Calculations on Rh₂InGa₂ (#127) with r2SCAN meta-GGA yield a ⟨V_Bader⟩(Rh) of 17.8 Å3, a ⟨V_Bader⟩(In) of 17.4 Å3 and a ⟨V_Bader⟩(Ga) of 12.6 Å3.